We ran r2SCAN+rVV10 on Cl5KPbTl2 (space group Cmc21, orthorhombic) and found that its electrons per atom (filled shells, K 3p) is 6.0, its band centre from the valence band top (filled shells, K 3p) is -12.13 eV, its electrons per atom (filled shells, Tl 6s) is 1.9, its band centre from the valence band top (filled shells, Tl 6s) is -3.24 eV, its electrons per atom (filled shells, Tl 6p) is 0.7 and its electrons per atom (filled shells, Pb 6s) is 2.0.
When Ta3Nb6Pt (space group P21/m) is calculated with r²SCAN, the electrons per atom (filled shells, Ta 5d) is 3.9, the band centre from the Fermi level (filled shells, Ta 5d) is -1.73 eV, the electrons per atom (filled shells, Nb 4d) is 4.3, the band centre from the Fermi level (filled shells, Nb 4d) is -1.85 eV, the electrons per atom (filled shells, Pt 5d) is 8.7 and the band centre from the Fermi level (filled shells, Pt 5d) is -4.24 eV.
We ran r²SCAN on Ga2IrSc3 (space group P4/mmm, tetragonal) and found that its electrons per atom (filled shells, Ga 4p) is 2.4 and its band centre from the Fermi level (filled shells, Ga 4p) is -2.70 eV.
When C3Cr4In3Sc2 (space group C2/c, monoclinic) is calculated with r²SCAN, the electrons per atom (filled shells, In 5p) is 2.3, the band centre from the Fermi level (filled shells, In 5p) is -3.23 eV, the electrons per atom (filled shells, C 2p) is 3.4 and the band centre from the Fermi level (filled shells, C 2p) is -3.70 eV.
When PbFe2(P2O7)2 (space group P-1) is calculated with r2SCAN+U, the electrons per atom (filled shells, P 3p) is 1.1, the band centre from the valence band top (filled shells, P 3p) is -5.40 eV, the electrons per atom (filled shells, O 2p) is 5.1 and the band centre from the valence band top (filled shells, O 2p) is -2.99 eV.
When Rh3SnZn2 (space group P-3m1, trigonal) is calculated with r²SCAN, the electrons per atom (filled shells, Sn 5p) is 2.8 and the band centre from the Fermi level (filled shells, Sn 5p) is -4.41 eV.
When S4TaTi (space group C2/m, monoclinic) is calculated with r2SCAN+rVV10, the electrons per atom (filled shells, Ti 3d) is 2.7, the band centre from the Fermi level (filled shells, Ti 3d) is -3.55 eV, the electrons per atom (filled shells, Ta 5d) is 3.7, the electrons per atom (filled shells, S 3p) is 4.5 and the band centre from the Fermi level (filled shells, S 3p) is -3.75 eV.
When BaAg2Nb2O7 (space group Imm2) is calculated with r²SCAN, the electrons per atom (filled shells, O 2p) is 5.0 and the band centre from the valence band top (filled shells, O 2p) is -2.60 eV.
When V2Zn (space group P21/m, monoclinic) is calculated with r²SCAN, the electrons per atom (filled shells, V 3d) is 4.0, the band centre from the Fermi level (filled shells, V 3d) is -1.63 eV, the electrons per atom (filled shells, Zn 3d) is 9.9 and the band centre from the Fermi level (filled shells, Zn 3d) is -7.39 eV.
When BiNiY (space group P63mc, hexagonal) is calculated with r²SCAN, the electrons per atom (filled shells, Y 4d) is 2.2, the band centre from the Fermi level (filled shells, Y 4d) is -2.94 eV, the electrons per atom (filled shells, Ni 3d) is 9.0, the band centre from the Fermi level (filled shells, Ni 3d) is -2.00 eV, the electrons per atom (filled shells, Bi 6s) is 1.6 and the band centre from the Fermi level (filled shells, Bi 6s) is -12.03 eV.
We ran r2SCAN+U+rVV10 on CdCl6NiRb (space group C2, monoclinic) and found that its electrons per atom (filled shells, Rb 4p) is 6.0, its band centre from the valence band top (filled shells, Rb 4p) is -8.58 eV, its electrons per atom (filled shells, Cd 4d) is 10, its band centre from the valence band top (filled shells, Cd 4d) is -6.42 eV, its electrons per atom (filled shells, Ni 3d) is 8.2 and its band centre from the valence band top (filled shells, Ni 3d) is -3.24 eV.
We ran r2SCAN+rVV10 on InS3Sb (space group C2/m, monoclinic) and found that its electrons per atom (filled shells, In 5s) is 1.0, its band centre from the valence band top (filled shells, In 5s) is -6.75 eV, its electrons per atom (filled shells, In 5p) is 1.5, its electrons per atom (filled shells, Sb 5s) is 1.9, its band centre from the valence band top (filled shells, Sb 5s) is -8.17 eV and its electrons per atom (filled shells, Sb 5p) is 2.3.
When Mo3NbW4 (space group Pmmm, orthorhombic) is calculated with r²SCAN, the electrons per atom (filled shells, Nb 4d) is 4.3, the band centre from the Fermi level (filled shells, Nb 4d) is -2.65 eV, the electrons per atom (filled shells, W 5d) is 4.8, the band centre from the Fermi level (filled shells, W 5d) is -2.85 eV, the electrons per atom (filled shells, Mo 4d) is 5.2 and the band centre from the Fermi level (filled shells, Mo 4d) is -2.96 eV.
We ran r²SCAN on Mg2ZnSnF8 (space group Cmmm) and found that its electrons per atom (filled shells, Zn 3d) is 10, its band centre from the valence band top (filled shells, Zn 3d) is -5.11 eV, its electrons per atom (filled shells, Sn 5s) is 1.9, its band centre from the valence band top (filled shells, Sn 5s) is -3.26 eV, its electrons per atom (filled shells, Sn 5p) is 0.7 and its band centre from the valence band top (filled shells, Sn 5p) is -5.53 eV.
We ran r²SCAN on La2ONBr (space group C2/m) and found that its electrons per atom (filled shells, N 2p) is 3.8, its band centre from the valence band top (filled shells, N 2p) is -0.77 eV, its electrons per atom (filled shells, Br 4p) is 5.4 and its band centre from the valence band top (filled shells, Br 4p) is -3.54 eV.
We ran r2SCAN+rVV10 on CsFNpSe2 (space group P21/m, monoclinic) and found that its electrons per atom (filled shells, Cs 5p) is 6.0, its band centre from the valence band top (filled shells, Cs 5p) is -7.75 eV, its electrons per atom (filled shells, Np 6d) is 2.0, its band centre from the valence band top (filled shells, Np 6d) is -3.37 eV, its electrons per atom (filled shells, Np 5f) is 3.9 and its band centre from the valence band top (filled shells, Np 5f) is -0.85 eV.
We ran r2SCAN+rVV10 on Br6In2Tl3 (space group C2/m, monoclinic) and found that its electrons per atom (filled shells, Tl 6s) is 1.9, its band centre from the Fermi level (filled shells, Tl 6s) is -5.55 eV, its electrons per atom (filled shells, Tl 6p) is 0.8, its electrons per atom (filled shells, In 5s) is 1.4, its band centre from the Fermi level (filled shells, In 5s) is -4.72 eV and its electrons per atom (filled shells, In 5p) is 1.3.
We ran r2SCAN+U on FeNbO6Rh (space group P42nm, tetragonal) and found that its electrons per atom (filled shells, O 2p) is 4.9 and its band centre from the valence band top (filled shells, O 2p) is -3.75 eV.
We ran r2SCAN+rVV10 on Pm2S2Te (space group P-3m1, trigonal) and found that its electrons per atom (filled shells, Pm 5d) is 1.8, its electrons per atom (filled shells, Te 5s) is 1.7, its band centre from the valence band top (filled shells, Te 5s) is -10.15 eV, its electrons per atom (filled shells, Te 5p) is 4.7, its band centre from the valence band top (filled shells, Te 5p) is -1.63 eV and its electrons per atom (filled shells, S 3p) is 4.7.
We ran r²SCAN on AsCdPd5 (space group P4/mmm, tetragonal) and found that its electrons per atom (filled shells, Pd 4d) is 9.3, its band centre from the Fermi level (filled shells, Pd 4d) is -2.59 eV, its electrons per atom (filled shells, Cd 4d) is 10, its band centre from the Fermi level (filled shells, Cd 4d) is -8.49 eV, its electrons per atom (filled shells, As 4s) is 1.6 and its band centre from the Fermi level (filled shells, As 4s) is -12.13 eV.
We ran r²SCAN on NaCaAlF6 (space group P321) and found that its electrons per atom (filled shells, Al 3p) is 0.5, its band centre from the valence band top (filled shells, Al 3p) is -2.62 eV, its electrons per atom (filled shells, F 2p) is 5.7 and its band centre from the valence band top (filled shells, F 2p) is -1.28 eV.
We ran r2SCAN+rVV10 on Ba10Bi4O3 (space group I4/mmm) and found that its electrons per atom (filled shells, O 2p) is 5.3 and its band centre from the Fermi level (filled shells, O 2p) is -4.36 eV.
We ran r2SCAN+rVV10 on In3PTe3 (space group Pmn21, orthorhombic) and found that its electrons per atom (filled shells, In 5s) is 1.1, its band centre from the valence band top (filled shells, In 5s) is -6.73 eV, its electrons per atom (filled shells, In 5p) is 1.7, its electrons per atom (filled shells, P 3p) is 3.8, its band centre from the valence band top (filled shells, P 3p) is -3.73 eV and its electrons per atom (filled shells, Te 5s) is 1.7.
We ran r²SCAN on Cr3FrS5 (space group C2/m, monoclinic) and found that its electrons per atom (filled shells, Cr 3d) is 4.7, its band centre from the valence band top (filled shells, Cr 3d) is -2.23 eV, its electrons per atom (filled shells, S 3p) is 4.8 and its band centre from the valence band top (filled shells, S 3p) is -2.91 eV.
We ran r²SCAN on Ga3NiTi12 (space group Pmmm, orthorhombic) and found that its electrons per atom (filled shells, Ti 3d) is 3.0, its band centre from the Fermi level (filled shells, Ti 3d) is -1.24 eV, its electrons per atom (filled shells, Ni 3d) is 8.7, its band centre from the Fermi level (filled shells, Ni 3d) is -2.16 eV, its electrons per atom (filled shells, Ga 4s) is 1.2 and its band centre from the Fermi level (filled shells, Ga 4s) is -7.00 eV.
We ran r2SCAN+rVV10 on Bi4S7Sn (space group P21/m, monoclinic) and found that its electrons per atom (filled shells, S 3p) is 4.6 and its band centre from the valence band top (filled shells, S 3p) is -2.66 eV.
We ran r2SCAN+U on Ni2O6PaRb3 (space group C2/m, monoclinic) and found that its electrons per atom (filled shells, Rb 4p) is 5.9, its band centre from the valence band top (filled shells, Rb 4p) is -10.75 eV, its electrons per atom (filled shells, Ni 3d) is 8.2, its band centre from the valence band top (filled shells, Ni 3d) is -2.85 eV, its electrons per atom (filled shells, Pa 6d) is 1.7 and its band centre from the valence band top (filled shells, Pa 6d) is -3.32 eV.
When Mg2Ni2Sn (space group C2/c) is calculated with r²SCAN, the electrons per atom (filled shells, Ni 3d) is 9.1, the band centre from the Fermi level (filled shells, Ni 3d) is -1.76 eV, the electrons per atom (filled shells, Sn 5s) is 1.6, the band centre from the Fermi level (filled shells, Sn 5s) is -8.19 eV, the electrons per atom (filled shells, Sn 5p) is 3.7 and the band centre from the Fermi level (filled shells, Sn 5p) is -3.66 eV.
When Fe2GeLaP (space group I4mm, tetragonal) is calculated with r²SCAN, the electrons per atom (filled shells, Ge 4s) is 1.4, the band centre from the Fermi level (filled shells, Ge 4s) is -9.07 eV, the electrons per atom (filled shells, Ge 4p) is 3.1, the band centre from the Fermi level (filled shells, Ge 4p) is -3.00 eV, the electrons per atom (filled shells, P 3p) is 3.8 and the band centre from the Fermi level (filled shells, P 3p) is -4.29 eV.
We ran r2SCAN+U on Fe3O12ReSr4 (space group Im-3m, cubic) and found that its electrons per atom (filled shells, Fe 3d) is 5.7, its band centre from the valence band top (filled shells, Fe 3d) is -5.85 eV, its electrons per atom (filled shells, Re 5d) is 3.8, its band centre from the valence band top (filled shells, Re 5d) is -7.27 eV, its electrons per atom (filled shells, O 2p) is 5.1 and its band centre from the valence band top (filled shells, O 2p) is -3.44 eV.
When Cl6Li2MnSr (space group R3, rhombohedral) is calculated with r2SCAN+U, the electrons per atom (filled shells, Mn 3d) is 5.2, the band centre from the valence band top (filled shells, Mn 3d) is -2.52 eV, the electrons per atom (filled shells, Cl 3p) is 5.7 and the band centre from the valence band top (filled shells, Cl 3p) is -1.87 eV.
We ran r²SCAN on Sc2VRu5B2 (space group P4/mbm) and found that its electrons per atom (filled shells, B 2p) is 2.4 and its band centre from the Fermi level (filled shells, B 2p) is -3.95 eV.